First-principles data

SCAN predicts that SnZr2C MAX phase has a bulk modulus of 141 GPa.
revPBE+D3 predicts that NiWO4 (P2/c) (remark: D3 may have made this false; in its own antiferromagnetic order) has a net magnetic moment of 0.00 μB/atom.